Simulation summary

At the PBEsol on HSE06 geometries level, a complex of scandium on the hafnium site and nitrogen on the oxygen site (ScHf–NO) in ferroelectric orthorhombic hafnium dioxide (charge +1, spin 1/2, on the O site with 3 Hf at a mean 2.10 Å, about C1 symmetry, nucleus: N with 1 O at 1.39 Å, 1 Sc at 2.08 Å and 1 Hf at 2.19 Å, part of the defect and with the most spin) (remark: the electron may be partly the host's own) shows an isotropic part of the nitrogen-14 hyperfine tensor of 18.9 MHz, a ¹⁴N anisotropic hyperfine constant b (A∥ = a + 2b) of 35.7 MHz, a ¹⁴N NQCC of -6.82 MHz and a spin density integrated over the atom's Voronoi cell of 0.706 electrons.